Formula  Space group  System  Functional  Result
PuCo₂Si₂  Fmmm, No. 69  +0.75% uniaxial strain along [100]  PBEsol  a 5.428 angstrom; lattice constant b 5.396 angstrom; lattice constant c 9.715 angstrom; crystallographic density Dx 9.759 g cm⁻³; mean nearest-neighbour (NN) spacing 2.398 angstrom; minimum first-shell coordination distance d_min of Si 2.256 angstrom
Pb₂Cd₂ZnSe₅  Cm, No. 8  -  r²SCAN  heat of formation -0.63 eV atom⁻¹
Sc4CoPd2Zn  R-3m  -  r²SCAN  V/N 17.3 Å3/atom
RaSrSTe  Cm, No. 8  -  r²SCAN  V/N 37.1 Å3/atom